Calculated properties

orthorhombic Li₂S₂SeSn (#36) / TM / average electron effective mass 0.44 mₑ
orthorhombic Ag₂AsInSe₄ (#39) / HSE06 / average electron effective mass 0.55 mₑ
monoclinic F₆FeY (#12) / SCAN+rVV10 (remark: doubtful) / average electron effective mass 6.46 mₑ
monoclinic MgSeTe₄Zn₄ (#8) / r2SCAN / average electron effective mass 0.16 mₑ
monoclinic Cd₂Hg₂S₃Se₂Zn (#8) / r2SCAN / average electron effective mass 0.08 mₑ
orthorhombic As₃Ga₅Se₃ (#25) / mTASK / average electron effective mass 0.14 mₑ
rhombohedral F₄InK₃ (#160) / TASK (remark: doubtful) / average electron effective mass 1.82 mₑ
monoclinic AlGa₃In₆P₁₀ (#5) / r2SCAN / average electron effective mass 0.12 mₑ
orthorhombic NiPt₂Si₃Ti₃ (#44) / r2SCAN / average electron effective mass 1.52 mₑ
monoclinic Ba₅BiO₂Sb (#8) / PBEsol+D3 / average electron effective mass 0.57 mₑ
BeCdGe2As4 (I-4) / mBJ / average electron effective mass 0.25 mₑ
tetragonal NiRuSn₂Ta₂ (#122) / r2SCAN / average electron effective mass 0.64 mₑ
monoclinic BaHfSe₄Sr (#6) / PBEsol / average electron effective mass 0.60 mₑ
monoclinic Br₃I₅Li₂Y₂ (#8) / r2SCAN+D3(BJ) (remark: doubtful) / average electron effective mass 0.98 mₑ
In4TeSe2S (Pm) / HSE06+D3(BJ) / average electron effective mass 0.15 mₑ
monoclinic CdHgS₃SeZn₂ (#8) / r2SCAN / average electron effective mass 0.13 mₑ